Calculations on (As4SeS2)(As4S3)2 (Cm) with r²SCAN+rVV10 yield a ΔEf of -0.12 eV/atom.